Task: estimate the SCAN result for In2Sn5 (space group C2/m) (remark: doubtful: it includes the strain energy of another functional's geometry).
Answer: formation energy 0.1 eV per atom

Task: estimate the PET-MAD-S 1.6 (machine-learned potential) result for InAu3 (space group #225).
Answer: formation energy -0.1 eV per atom

Q: What does rSCAN give for ZrTiNbN3 (space group #44) (remark: doubtful: it includes the strain energy of another functional's geometry)?
A: The formation energy is -1.7 eV per atom.

Q: What does PBEsol give for WMoC (space group Pna21) (remark: doubtful: it includes the strain energy of another functional's geometry)?
A: The formation energy is -0.1 eV per atom.